compound; symmetry; system; theory; remark; shortest V–neighbor distance in the first coordination shell [Å]
alpha-V2O5; Pmmn; +2.25% shear strain between [010] and [100]; r2SCAN; doubtful: two programs disagree under PBEsol; 1.573
A15 V3Ge; #223; uniaxially strained by -1.5% along [001]; PBEsol; doubtful; 2.309